Formula  Symmetry  System  Theory  Remark  Vacuum work function [eV]
Rh2CdPb3  Fmm2  (110) surface, 5.0 Å film  PBE  doubtful  3.9